First-principles data

r2SCAN predicts that an O atom (bonded to 2 In and 2 Ga; 3.36 Å from the defect) at an O vacancy (charge 0; the missing O was bonded to 3 In and 1 Zn; nearest metals Zn at 1.6 Å, In at 2.0 Å, In at 2.3 Å, In at 2.5 Å and Zn at 3.0 Å) in amorphous form of InGaZnO4 (remark: such values missed their lab check; a learned potential made the glass) has a quadrupole coupling C_Q of ¹⁷O of 2.74 MHz and a field-gradient asymmetry η of 0.36.
HSE06 on r2SCAN geometries predicts that an O atom (bonded to 2 Ga and 1 Zn; 2.58 Å from the defect) at an O vacancy holding one H (charge +1; as H on metal; the missing O was bonded to 3 Ga; nearest metals Ga at 1.8 Å, Ga at 2.2 Å, Ga at 2.4 Å, Ga at 3.3 Å and Ga at 3.5 Å) in amorphous Ga-Zn oxide (Ga:Zn = 5:1) (remark: such values missed their lab check; a learned potential made the glass) has a quadrupole coupling C_Q of ¹⁷O of 4.56 MHz.
HSE06 on r2SCAN geometries predicts that an O atom (bonded to 5 In; to 4 In without the defect; 2.43 Å from the defect) at an O vacancy (charge +2; the missing O was bonded to 3 In; nearest metals In at 1.7 Å, In at 2.3 Å, In at 2.4 Å, In at 3.1 Å and In at 3.3 Å) in amorphous indium gallium zinc oxide with an atomic ratio of In:Ga:Zn = 10:1:1 (remark: such values missed their lab check; a learned potential made the glass; includes a lasting rearrangement of the glass) has a quadrupole coupling C_Q of ¹⁷O of -1.53 MHz.
r2SCAN gives an O atom (bonded to 2 In and 2 Zn; 3.36 Å from the defect) at an O vacancy holding one H (charge -1; as H on metal; the missing O was bonded to 2 In and 2 Zn; nearest metals Zn at 2.0 Å, Zn at 2.1 Å, In at 2.1 Å, In at 2.3 Å and In at 3.7 Å) in amorphous indium gallium zinc oxide with an atomic ratio of In:Ga:Zn = 5:1:6 (remark: such values missed their lab check; a learned potential made the glass; metals trap two of the electrons, and in HSE06 such forms are almost never as stable as charge +1; includes a lasting rearrangement of the glass) a quadrupole coupling C_Q of ¹⁷O of 3.04 MHz and a field-gradient asymmetry η of 0.13.
LAK on r2SCAN geometries predicts that an O atom (bonded to 1 In, 2 Ga and 1 Zn; 2.84 Å from the defect) at an O vacancy holding two H (charge +2; as one H on metal and a hydroxyl; the missing O was bonded to 2 In and 2 Ga; nearest metals Ga at 1.8 Å, Ga at 2.2 Å, In at 2.4 Å, In at 2.5 Å and Zn at 3.5 Å) in amorphous In-Ga-Zn oxide (In:Ga:Zn = 4:2:3) (remark: such values missed their lab check; a learned potential made the glass) has a quadrupole coupling C_Q of ¹⁷O of -2.93 MHz.
r2SCAN gives an O atom (bonded to 3 In and 1 Ga; 3.80 Å from the defect) at interstitial H (charge +1; as a hydroxyl; nearest metals Ga at 2.4 Å, Ga at 2.5 Å, In at 2.5 Å, In at 2.6 Å and Ga at 3.1 Å) in amorphous indium-gallium oxide (1:1 In:Ga) (remark: such values missed their lab check; a learned potential made the glass) a quadrupole coupling C_Q of ¹⁷O of -1.27 MHz and a field-gradient asymmetry η of 0.75.
HSE06 on r2SCAN geometries gives an O atom (bonded to 2 In and 2 Zn; 3.31 Å from the defect) at an O vacancy (charge 0; the missing O was bonded to 2 In, 1 Ga and 1 Zn; nearest metals Ga at 1.8 Å, In at 2.1 Å, In at 2.1 Å, Zn at 2.5 Å and Ga at 3.5 Å) in amorphous indium gallium zinc oxide with an atomic ratio of In:Ga:Zn = 5:1:3 (remark: such values missed their lab check; a learned potential made the glass) a quadrupole coupling C_Q of ¹⁷O of 4.14 MHz.
r2SCAN gives an O atom (bonded to 1 In, 1 Ga and 2 Zn; 2.97 Å from the defect) at an O vacancy holding one H (charge +1; as H on metal; the missing O was bonded to 2 In and 2 Zn; nearest metals Zn at 1.8 Å, In at 2.1 Å, In at 2.3 Å, Zn at 2.5 Å and In at 3.1 Å) in amorphous indium gallium zinc oxide with an atomic ratio of In:Ga:Zn = 1:1:2 (remark: such values missed their lab check; a learned potential made the glass) a quadrupole coupling C_Q of ¹⁷O of -3.17 MHz and a field-gradient asymmetry η of 0.17.
HSE06 on r2SCAN geometries predicts that an O atom (bonded to 1 In and 3 Zn at 1.96 to 2.32 Å) in amorphous indium-zinc oxide (1:3 In:Zn) (defect-free, melt-quenched sample 3) (remark: such values missed their lab check; a learned potential made the glass) has a quadrupole coupling C_Q of ¹⁷O of -2.58 MHz.
LAK on r2SCAN geometries gives an O atom (bonded to 3 In; 3.24 Å from the defect) at an O vacancy (charge 0; the missing O was bonded to 4 In; nearest metals In at 1.8 Å, In at 2.2 Å, In at 2.9 Å, In at 3.0 Å and In at 3.1 Å) in amorphous In2O3 (remark: such values missed their lab check; a learned potential made the glass; it may ionize in a larger cell; includes a lasting rearrangement of the glass) a quadrupole coupling C_Q of ¹⁷O of 4.75 MHz.
r2SCAN with semicore states predicts that an O atom (bonded to 3 Ga at 1.86 to 1.97 Å) in amorphous form of Ga2O3 (defect-free, melt-quenched sample 3) (remark: such values missed their lab check; a learned potential made the glass) has a quadrupole coupling C_Q of ¹⁷O of 5.95 MHz.
LAK on r2SCAN geometries gives an O atom (bonded to 4 In; 2.46 Å from the defect) at interstitial H (charge -1; as H on metal; nearest metals In at 1.9 Å, In at 1.9 Å, In at 3.0 Å, In at 3.1 Å and In at 3.4 Å) in amorphous In-Zn oxide (In:Zn = 2:1) (remark: such values missed their lab check; a learned potential made the glass; the structure isn't a minimum in HSE06; usually not the lowest form at this charge) a quadrupole coupling C_Q of ¹⁷O of -1.88 MHz.
r2SCAN predicts that an O atom (bonded to 3 In and 1 Ga; 2.94 Å from the defect) at an O vacancy (charge 0; the missing O was bonded to 2 In and 1 Ga; nearest metals In at 1.6 Å, In at 1.8 Å, In at 2.7 Å, Ga at 2.8 Å and Ga at 3.4 Å) in amorphous indium gallium zinc oxide with an atomic ratio of In:Ga:Zn = 2:1:1 (remark: such values missed their lab check; a learned potential made the glass) has a quadrupole coupling C_Q of ¹⁷O of 3.94 MHz and a field-gradient asymmetry η of 0.18.
LAK on r2SCAN geometries gives an O atom (bonded to 1 In and 2 Ga at 1.86 to 2.10 Å) in amorphous indium-gallium oxide (1:5 In:Ga) (defect-free, melt-quenched sample 1) (remark: such values missed their lab check; a learned potential made the glass) a quadrupole coupling C_Q of ¹⁷O of 6.18 MHz.
r2SCAN predicts that an O atom (bonded to 1 In and 3 Zn; 3.89 Å from the defect) at interstitial H (charge -1; as a hydroxyl; nearest metals Zn at 2.4 Å, Ga at 2.4 Å, Zn at 2.6 Å, Ga at 2.9 Å and Zn at 3.2 Å) in amorphous indium gallium zinc oxide with an atomic ratio of In:Ga:Zn = 1:3:6 (remark: such values missed their lab check; a learned potential made the glass; it may ionize in a larger cell; metals trap two of the electrons, and in HSE06 such forms are almost never as stable as charge +1) has a quadrupole coupling C_Q of ¹⁷O of -1.77 MHz and a field-gradient asymmetry η of 0.84.
r2SCAN with semicore states predicts that an O atom (bonded to 3 In and 1 Zn at 2.02 to 2.32 Å) in amorphous indium gallium zinc oxide with an atomic ratio of In:Ga:Zn = 4:1:1 (defect-free, melt-quenched sample 2) (remark: such values missed their lab check; a learned potential made the glass; the sign means little, as η is near 1) has a quadrupole coupling C_Q of ¹⁷O of 3.03 MHz.
HSE06 on r2SCAN geometries gives an O atom (bonded to 2 In and 1 Ga; 2.78 Å from the defect) at interstitial H (charge -1; as a hydroxyl; nearest metals In at 2.6 Å, In at 2.6 Å, In at 3.2 Å, Ga at 3.2 Å and In at 3.3 Å) in amorphous indium-gallium oxide (3:1 In:Ga) (remark: such values missed their lab check; a learned potential made the glass; it may ionize in a larger cell; metals trap two of the electrons, and in HSE06 such forms are almost never as stable as charge +1) a quadrupole coupling C_Q of ¹⁷O of 6.07 MHz.
HSE06 on r2SCAN geometries gives an O atom (bonded to 4 In; 3.12 Å from the defect) at interstitial H (charge -1; as H on metal; nearest metals In at 1.8 Å, In at 2.0 Å, In at 2.9 Å, In at 2.9 Å and In at 3.0 Å) in amorphous indium-zinc oxide (1:1 In:Zn) (remark: such values missed their lab check; a learned potential made the glass; usually not the lowest form at this charge) a quadrupole coupling C_Q of ¹⁷O of -2.69 MHz.
LAK on r2SCAN geometries gives an O atom (bonded to 3 Ga at 1.83 to 2.00 Å) in amorphous gallium-zinc oxide (1:1 Ga:Zn) (defect-free, melt-quenched sample 2) (remark: such values missed their lab check; a learned potential made the glass) a quadrupole coupling C_Q of ¹⁷O of -2.43 MHz.
r2SCAN predicts that an O atom (bonded to 1 In and 2 Ga; 3.19 Å from the defect) at interstitial H (charge +1; as a hydroxyl; nearest metals Ga at 2.4 Å, Ga at 2.4 Å, Ga at 2.7 Å, Ga at 2.8 Å and Ga at 3.2 Å) in amorphous indium gallium zinc oxide with an atomic ratio of In:Ga:Zn = 1:2:1 (remark: such values missed their lab check; a learned potential made the glass; includes a lasting rearrangement of the glass) has a quadrupole coupling C_Q of ¹⁷O of 5.43 MHz and a field-gradient asymmetry η of 0.58.
HSE06 on r2SCAN geometries predicts that an O atom (bonded to 2 In and 2 Zn at 1.98 to 2.18 Å) in amorphous In-Ga-Zn oxide (In:Ga:Zn = 2:2:1) (defect-free, quenched sample 8) (remark: such values missed their lab check; a learned potential made the glass) has a quadrupole coupling C_Q of ¹⁷O of 3.29 MHz.
LAK on r2SCAN geometries gives an O atom (neighbours Zn at 1.97 Å (which has 4 O), Zn at 1.99 Å (4 O), Ga at 2.06 Å (5 O), Zn at 2.11 Å (5 O); 2.62 Å from the defect) at an O vacancy (charge +2; the missing O was bonded to 4 Zn; nearest metals Zn at 2.2 Å, Zn at 2.6 Å, Zn at 3.0 Å, Ga at 3.1 Å and Zn at 3.2 Å) in amorphous gallium-zinc oxide (1:2 Ga:Zn) (remark: such values missed their lab check; a learned potential made the glass; the sign means little, as η is near 1) a quadrupole coupling C_Q of ¹⁷O of 2.34 MHz and a field-gradient asymmetry η of 0.95.
HSE06 on r2SCAN geometries gives an O atom (bonded to 3 Ga at 1.83 to 2.08 Å) in amorphous indium-gallium oxide (1:2 In:Ga) (defect-free, melt-quenched sample 2) (remark: such values missed their lab check; a learned potential made the glass) a quadrupole coupling C_Q of ¹⁷O of 4.10 MHz.
r2SCAN gives an O atom (bonded to 2 Ga and 1 Zn; 2.38 Å from the defect) at an O vacancy holding two H (charge +2; as one H on metal and a hydroxyl; the missing O was bonded to 1 In and 2 Ga; nearest metals Ga at 2.0 Å, In at 2.0 Å, Ga at 2.5 Å, Zn at 3.5 Å and Ga at 3.5 Å) in amorphous indium gallium zinc oxide with an atomic ratio of In:Ga:Zn = 2:3:1 (remark: such values missed their lab check; a learned potential made the glass) a quadrupole coupling C_Q of ¹⁷O of 5.37 MHz and a field-gradient asymmetry η of 0.55.
r2SCAN gives an O atom (bonded to 2 Ga and 2 Zn at 1.84 to 2.08 Å) in amorphous indium gallium zinc oxide with an atomic ratio of In:Ga:Zn = 2:1:3 (defect-free, melt-quenched sample 1) (remark: such values missed their lab check; a learned potential made the glass) a quadrupole coupling C_Q of ¹⁷O of 1.99 MHz and a field-gradient asymmetry η of 0.08.
LAK on r2SCAN geometries gives an O atom (bonded to 3 In and 1 Zn at 1.94 to 2.34 Å) in amorphous In-Ga-Zn oxide (In:Ga:Zn = 3:1:2) (defect-free, quenched sample 7) (remark: such values missed their lab check; a learned potential made the glass) a quadrupole coupling C_Q of ¹⁷O of -1.73 MHz.
LAK on r2SCAN geometries predicts that an O atom (bonded to 3 In; 2.66 Å from the defect) at interstitial H (charge +1; as a hydroxyl; nearest metals Zn at 2.6 Å, In at 2.7 Å, Zn at 2.8 Å, In at 2.9 Å and In at 3.2 Å) in amorphous In-Zn oxide (In:Zn = 5:1) (remark: such values missed their lab check; a learned potential made the glass) has a quadrupole coupling C_Q of ¹⁷O of 3.01 MHz.
HSE06 on r2SCAN geometries predicts that an O atom (bonded to 2 In and 2 Zn at 2.02 to 2.16 Å) in amorphous indium-zinc oxide (1:2 In:Zn) (defect-free, melt-quenched sample 1) (remark: such values missed their lab check; a learned potential made the glass) has a quadrupole coupling C_Q of ¹⁷O of 1.89 MHz.